DFT results

diamond cubic silicon, W_i center, charge +1, spin 1/2, about C3v symmetry, nucleus: Si with 4 Si at 2.35 to 2.36 Å, 6.09 Å from the atom with the most spin, mean of 6 alike / HSE06 hybrid DFT (remark: sensitive to the k-mesh; the isotropic part lacks core polarization) / isotropic hyperfine constant a(²⁹Si) -4.38 MHz / axial component b of the ²⁹Si hyperfine tensor (A∥ = a + 2b) -0.56 MHz
Pt in Fm-3m / RPBE / atomisation energy per atom 4.83 eV per atom [observed: cohesive energy 5.863 eV per atom (enthalpy of atomisation)]
alpha-quartz SiO2 in P3221, C on Si's site next to F on O's site, charge -1, C1 symmetry, local vibrational mode: the 2nd highest of 3, in a phonon gap / RPBE at r2SCAN's lattice (remark: its lab check passed, but had no case like this) / harmonic vibrational frequency 893 cm-1
chlorine diffusion in bulk body-centered cubic tungsten / RPBE (remark: the same calculation in r2SCAN missed its lab check) / energy of substitutional Cl relative to the lowest-energy Cl configuration there 0.00 eV / ΔE(Cl_W–V_W) vs. the lowest-energy Cl configuration there 1.64 eV / energy of the Cl interstitial/interstitialcy relative to the lowest-energy Cl configuration there 3.78 eV
cubic boron phosphide, N_i center / r2SCAN meta-GGA / Bader charge on N for defect charge state q = +1 -2.31 e / Bader charge on N for defect charge state q = -1 -2.09 e
monoclinic hafnium oxide, Si_Hf–Al_Hf pair, charge -1, atom: Si with 4 O at 1.66 to 1.68 Å, part of the defect / PBEsol ΔSCF on r2SCAN geometries (remark: such values missed their lab check; the frozen core may make Si's shifts 10 to 20% too large) / Si 2p XPS chemical shift vs. Si on the Hf site (q = 0) -0.56 eV
the gas-phase dissociation GeH2(CF3)⁻ → GeH2⁻ + CF3 / ωB97M-V//ωB97X-D3(BJ) (remark: not checked against measurements) / energy change on dissociation at 0 K 3.52 eV
gas-phase reaction SiH3(NMe2) + H2O → SiH3(OH) + HNMe2 / transition-state theory on r2SCAN-D4//PBE0-D3(BJ) (remark: not checked against measurements; the barrier from the reactants' complex may be much higher) / log10 of the pseudo-first-order rate coefficient (s⁻¹) at 200 °C under 100 Pa of the co-reactant -3.8 / log10 of the pseudo-first-order rate coefficient (s⁻¹) at 300 °C under 100 Pa of the co-reactant -2.8 / log10 of the pseudo-first-order rate coefficient (s⁻¹) at 400 °C under 100 Pa of the co-reactant -2.0
reaction Ru(C6H6)(chd)* → Ru(C6H6)* + chd* on Ru(0001) precovered with 10.1 H per nm², 1.59 nm² cell, chd: 1,3-cyclohexadiene / RPBE//rev-vdW-DF2 (remark: the search may have missed a lower arrangement of the layer; the clean surface's value is doubtful; only an estimate, as no saddle converged; it binds differently on the clean surface) / E_TS(covered) − E_TS(clean), both relative to the gas phase 4.14 eV
hydroxyl-covered (0001) face of alpha-Al2O3 with 15.3 bridged OH groups/nm², band of the O-H stretch of weakly hydrogen-bonded OH bonded to two Al (mixed with the O-H stretch of OH bonded to two Al; one mode per cell) at the reacting site after the step O-H* + SiH2Cl2 → O-SiH2Cl* + HCl, 1.4 nm² supercell / r2SCAN+rVV10 (remark: such values missed their lab check in r2SCAN+rVV10; the product may have lower forms; rough for a hydrogen-bonded group) / 0→1 transition wavenumber (Morse oscillator estimate) 3595 cm-1
NH3* + Cl* → NH2* + HCl* on Mo(321) / harmonic transition-state theory on r2SCAN+rVV10//rev-vdW-DF2 (remark: the same calculation in rev-vdW-DF2 missed its lab check on barriers; the barrier may be too low, as DFT didn't follow the whole path) / log10(k_f/s⁻¹) at 200 °C, per site at unit coverages -11.2 / log10(k_f/s⁻¹) at 300 °C, per site at unit coverages -7.1 / log10(k_f/s⁻¹) at 400 °C, per site at unit coverages -4.1 / log₁₀(k_−1/s⁻¹), reverse step, per site with θ = 1 for each reacting adsorbate, T = 300 °C 5.5
reaction Ir(acac)(CO)2(g) + SiH2Cl2(g) → IrSi(s) + CH3C(O)CHCCH2(g) + 1/2 CO2(g) + 3/2 CO(g) + 2 HCl(g) + 1/2 H2O(g), acac: acetylacetonate / ωB97M(2) with measured sublimation enthalpies and rev-vdW-DF2's formation energy of the solid (remark: the same calculation in ωB97M-V missed its lab check) / reaction enthalpy at 298 K 2.85 eV
zinc-blende SiGe in F-43m, Cr on Si's site, an ordered alloy, net spin 2 μB at charge 0 and 3 μB at charge -1 / HSE06 + one-dimensional multiphonon theory (remark: may be a broken-symmetry spin state; from an extrapolated curve; other routes probably dominate; such values missed their lab check badly, and real capture can be far faster) / σ_p (direct multiphonon, 150 K, q = -1) 1.7e-23 cm² / σ_p (direct multiphonon, 450 K, q = -1) 4.4e-18 cm² / direct multiphonon hole capture coefficient at 300 K for the defect in charge state -1 1.5e-12 cm³/s / apparent activation energy E_σ for hole capture at charge -1, from the cross-section near 300 K 0.28 eV
polar orthorhombic (Pca21) HfO2 with La on 6.25% of the cation sites and compensating vacancies on 1.56% of the O sites, stress-free, one quasi-random Hf30La2O63 cell, uniform polarization reversal through the tetragonal structure / r2SCAN meta-GGA (remark: not checked against measurements; the tetragonal structure is distorted) / switching barrier E_b 68.2 meV per formula unit / energy difference between the reversed and initial states at fixed dopant positions 46.0 meV per formula unit / spontaneous polarisation along c, taken as half the switched charge 46.0 μC/cm²
atomic Cl adsorbed on Rh(211) / RPBE//rev-vdW-DF2 (remark: the same calculation in rev-vdW-DF2 missed its lab check on binding energies) / ΔG_ads (harmonic approximation, 200 °C, 10 Pa) -2.41 eV / ΔG_ads (harmonic approximation, 300 °C, 10 Pa) -2.21 eV / ΔG_ads (harmonic approximation, 400 °C, 10 Pa) -2.01 eV
splitting of CH3CCH* into CH3C* + CH* on the mixed aluminum/nickel-terminated NiAl(110) surface / harmonic transition-state theory on RPBE//rev-vdW-DF2 / log10(k_f/s⁻¹) at 200 °C -3.5 / log10(k_f/s⁻¹) at 300 °C -0.6 / log10(k_f/s⁻¹) at 400 °C 1.4 / log₁₀(k_−1/s⁻¹), reverse step, per site with θ = 1 for each reacting adsorbate, T = 300 °C 4.8 / log10 of the probability of reaction per surface impingement from the gas at 300 °C -8.5
layer of P adatoms on the (110) surface of CoSi2 with mixed Co-Si termination, 1.21 nm² surface supercell / optB88-vdW//rev-vdW-DF2 (remark: not checked against measurements; the surface itself rearranges) / mean reaction energy per adsorbate for forming the adlayer from PH3(g) and H2(g), at 16.5 nm⁻² -0.37 eV
glassy InGaZnO4, Zn atom (bonded to 4 O; 2.53 Å from the defect) at interstitial H (charge -1; as a hydroxyl; nearest metals In at 2.4 Å, Zn at 2.5 Å, Ga at 2.6 Å, Zn at 2.9 Å and In at 3.0 Å) / LAK on r2SCAN geometries (remark: such values missed their lab check; a learned potential made the glass; the structure isn't a minimum in HSE06; it may ionize in a larger cell; metals trap two of the electrons, and in HSE06 such forms are almost never as stable as charge +1) / ⁶⁷Zn quadrupole coupling C_Q (eQV_zz/h) 21.4 MHz
tetragonal (P42/nmc) Hf0.25Zr0.75O2 with Ce on 3.12% of the cation sites, stress-free, one quasi-random Zr24Hf7CeO64 cell / r2SCAN+rVV10 (remark: this method missed its lab check) / relative energy with respect to the ferroelectric Pca2_1 phase 32.6 meV per formula unit
gaseous Mo(PF3)3, name: tris(trifluorophosphine)molybdenum / ωB97M-V//ωB97X-D3(BJ) (remark: not checked against measurements) / vertical IE 8.72 eV / AIE 7.95 eV / vertical EA 1.41 eV / EA_ad 1.69 eV / vertical electron detachment energy of the anion 2.03 eV
atomic Zr adsorbed on Si-terminated ZrSi2(021) (axes c < a < b) / rev-vdW-DF2 (remark: this method missed its lab check) / formation energy relative to Zr(s) -0.42 eV
one adsorbed Mg atom on an Co(0001) substrate / r2SCAN+rVV10 (remark: this method missed its lab check on metal adatoms) / adatom adsorption energy, E_ads = E(slab+atom) − E(slab) − E(atom) -2.339 eV
amorphous indium gallium zinc oxide with an atomic ratio of In:Ga:Zn = 3:1:2, O atom (bonded to 1 In, 1 Ga and 1 Zn at 1.81 to 2.17 Å) (the lower in coupling of 2 such), defect-free quenched configuration #7 / r2SCAN with semicore states (remark: such values missed their lab check; a learned potential made the glass) / ¹⁷O quadrupole coupling C_Q (eQV_zz/h) 4.40 MHz
the third intermediate in the aqueous cleavage of the Si-O bond of Si(OH)F2-OSiH3 (a cluster model of SiO2) by F⁻, 6 further explicit waters, etchant at 1 mol/L, associative path; at this point: adduct / ωB97M-V/SMD//B3LYP-D4 / Wiberg bond index of the Si–O bond to the leaving group 0.48 / IAO partial charge of the central Si 1.91 e / net atomic charge of the leaving O from IAO population analysis -0.98 e
glassy In2O3, In atom (bonded to 6 O; 3.30 Å from the defect) at an O vacancy (charge +2; the missing O was bonded to 4 In; nearest metals In at 2.5 Å, In at 2.6 Å, In at 2.6 Å, In at 2.8 Å and In at 3.3 Å) / r2SCAN meta-GGA (remark: such values missed their lab check, which had only other elements; a learned potential made the glass; the sign means little, as η is near 1) / C_Q(¹¹⁵In) -155 MHz / EFG tensor asymmetry 0.92
amorphous indium gallium zinc oxide with an atomic ratio of In:Ga:Zn = 2:2:1, O atom (bonded to 3 Ga; 3.17 Å from the defect) at interstitial H (charge +1; as a hydroxyl; nearest metals Ga at 2.3 Å, Ga at 2.5 Å, Ga at 2.5 Å, In at 2.6 Å and Zn at 3.0 Å) / r2SCAN meta-GGA (remark: such values missed their lab check; a learned potential made the glass) / ¹⁷O quadrupole coupling C_Q (eQV_zz/h) -2.84 MHz / EFG tensor asymmetry 0.85
Al substituting for Cu at the metastable form of the Σ5 (310)[001] symmetric tilt grain boundary in θ-CuAl2, one antisite atom per 0.91 nm² / RPBE (remark: not checked against measurements) / solute segregation energy to the energetically preferred site from a substitutional site in bulk CuAl2 (negative if bound) -0.21 eV
wurtzite zinc oxide in P63mc, Li_i–S_O pair, charge +1, atom: Zn with 3 O at 1.90 to 2.03 Å, 1 S at 2.27 Å and 1 Li at 2.45 Å, 2.3 Å from the defect / r2SCAN meta-GGA / ground-state Bader charge of Zn 1.17 e / Bader charge difference Δq of Zn (defective minus pristine crystal) -0.10 e
atomic Cl adsorbed on GaN(0001), with H on three in four of the top Ga atoms, 0.95/nm² coverage / RPBE-D3//r2SCAN+rVV10 (remark: not checked against measurements; a self-trapped state could be lower; the gap nearly closes, so it's sensitive to the cell and method; the slab has an unscreened polarization field; at best metastable, as a reacted form is lower in r2SCAN+rVV10) / adsorption energy (negative if bound) -1.97 eV / adsorption energy with respect to 1/2 Cl2(g) -0.68 eV
Hf-Al compound Hf5Al3 in P63/mcm / rev-vdW-DF2 (remark: has imaginary modes) / harmonic formation enthalpy at 298 K -0.283 eV per atom
gas-phase dissociation SiMe3(iPr)⁺ → SiMe3 + iPr⁺ / ωB97M-V//ωB97X-D3(BJ) (remark: not checked against measurements) / energy change on dissociation at 0 K 2.47 eV
antipolar orthorhombic (Pbca) ZrO2 with Ga on 3.12% of the cation sites and F on 1.56% of the anion sites, stress-free, one quasi-random Zr31GaO63F cell / HSE06 on r2SCAN+rVV10 geometries (remark: not checked against measurements) / computed band-gap energy (counting any defect levels) 5.41 eV